DFT results

Compound, Space group, System, Theory, Heat-carrier mean free path (median) [nm], Median group speed of heat-conducting phonon modes [km/s], Median τ of heat-carrying phonons [ps]
BaNiO7P2, P-1, T/K = 300, r²SCAN+U, 20, 2.6, 7.3
CoIn2O8Te, Cmmm, T/K = 300, r²SCAN+U, 20, 3.5, 5.1
eulytine (Bi4O12Si3), -, T/K = 600, r2SCAN, 28, 2.4, 9.7
Ba3LaS4, P2/c, T/K = 300, r²SCAN+rVV10, 87, 2.1, 39